Computed values

[DFT (r2SCAN)] FeOsTe₄ (P2/m, No. 10): shortest Fe–Te bond length = 2.56 angstrom, shortest Os–Te bond length = 2.64 angstrom
[DFT (r2SCAN)] Ta₃Co₃N (Fd3̄m, No. 227): shortest Ta–N bond length = 2.14 angstrom, shortest Co–Co distance = 2.41 angstrom
[r²SCAN+rVV10] Cs₃SbBr₇ (P4/mbm, No. 127): shortest Sb–Br bond length = 2.67 angstrom, shortest Cs–Br bond length = 3.57 angstrom
[r²SCAN+U] KFe₂(PO₄)₂ (P2₁/c, No. 14): shortest P–O bond length = 1.52 angstrom, shortest Fe–O bond length = 1.95 angstrom, shortest K–O bond length = 2.80 angstrom